{"compound": "monoclinic BiAs₃Se₆", "space_group": "No. 11", "system": "ε_biax = -0.75% in the (001) plane", "method": "GGA-PBEsol", "cell volume per atom [Å³ per atom]": 24.4}
{"compound": "monoclinic Ca₂CuF₈", "space_group": "No. 12", "system": "ε_biax = +2% in the (010) plane", "method": "SevenNet-l3i5 (machine-learned potential)", "cell volume per atom [Å³ per atom]": 14.0}
{"compound": "FeCo3Pd3", "space_group": "Cm", "method": "GGA-PBEsol", "cell volume per atom [Å³ per atom]": 12.5}
{"compound": "rhombohedral BaOsF₆", "space_group": "No. 166", "system": "pressurized to 5 GPa", "method": "HSE", "cell volume per atom [Å³ per atom]": 14.0}